First-principles data

compound	symmetry	functional	ρλ along the c-axis [10⁻¹⁶ Ω m²]
YScZn2Ga2	P-3m1, no. 164	r2SCAN	33.13
vanadium phosphide (VP)	P-6m2, no. 187	r²SCAN+rVV10	23.71